Computed values

formula	symmetry	case	theory	density of electronic states g(E) within roughly 0.2 eV on either side of the Fermi level [states/eV per atom]
NbW2Si6 (1 0 0)	C2/m	8.0 Å thick film	PBE	0.587
NbSnS2Se2	Cm	sheet, 1 monolayer	rev-vdW-DF2	0.399